DFT results

Crystal & Symmetry & Case & Functional & Result \\
\hline
tetragonal ordered Hf$_{0.5}$Ti$_{0.5}$IrCoGa & P-4m2, No. 115 & fixed HfMnIr$_2$Co$_2$Ga$_2$ cell & DFT (r2SCAN) & near-Fermi-level density of states (DOS, window half-width ≈ 0.2 eV) 0.273 states/eV per atom; spin polarization P close to the Fermi level 92.74 %; largest local magnetic moment (spin contribution) 1.252 μB; orbital contribution to the magnetic moment of the most magnetic element 0.016 μB \\
orthorhombic Sc$_2$AlSb & Cmcm, No. 63 & fixed Sc$_2$SnSb cell & DFT (r2SCAN) & B$_0$ 56 GPa \\